Compound  Space group  System  Functional  Remark  Result
CrIr5(0 1 0) slab  Cmmm, no. 65  film 22.7 angstroms in thickness  mBEEF  -  density of states within about 0.2 eV of the Fermi level 0.848 states/eV per atom; spin polarisation near the Fermi level 15.23 %; largest spin moment on one atom 2.131 μB
PdAl4Si  I4_1/amd, no. 141  -  TM  -  density of states within about 0.4 eV of the Fermi level 0.283 states/eV per atom
CdGeP2 chalcopyrite  -  substitutional Bi on the Ge site (BiGe), substitution level 1/10  r²SCAN  -  net spin moment of the cell 1 μB; largest spin moment on one atom 0.130 μB
MgIn2VO6  R3, no. 146  -  r²SCAN  -  largest spin moment on one atom 0.890 μB
NbWRu2Co4  P4mm, no. 99  -  r²SCAN  -  lattice constant a 3.695 Å; lattice constant c 7.325 Å; density 11.87 g/cm³; mean distance to the nearest neighbour 2.549 Å; mean distance from Nb to its 12 nearest neighbours 2.625 Å
Tl2CdGeSe4(0 0 1) slab  I-42m, no. 121  film 13.4 angstroms in thickness  HSE  -  electron affinity 5.36 eV
Pd2In  C2/m, no. 12  neutral vacancy on the Pd sublattice (VPd) (next to 5 In and 7 Pd), 36-atom simulation cell  r²SCAN  -  mean outward shift of the defect site's first shell of neighbours -0.046 Å; largest shift of a host atom 0.183 Å
Bi2VSbO8  I-4, no. 82  -  HSEsol+SOC  doubtful: the cell and its end members may not have kept one structure  energy of mixing from BiVO4 and BiSbO4 in the I41/a structure 13.43 meV/atom
WCuAl  P3112  (0001) surface, 10.6 Å film  EAM (force field)  -  surface energy 1.53 J/m²
TiCoSi  P-62m, no. 189  substitutional Fe on the Co site (FeCo), substitution level 1/9  optB88-vdW  -  density of states within about 0.4 eV of the Fermi level 0.697 states/eV per atom
In4Ga4SSe7  Cm  Fe substituting for Ga (site 1 of 4), 1 in 8  r²SCAN+D3(BJ)  -  lattice constant a 33.25 Å; lattice constant b 3.880 Å; lattice constant c 6.739 Å; mean distance from the doped site to its 4 nearest neighbours 2.495 Å; change in volume per atom -0.127 %
V2Sn(1 0 1) slab  I4/mmm, no. 139  film 9.1 angstroms in thickness  r²SCAN  doubtful  surface energy 1.65 J/m²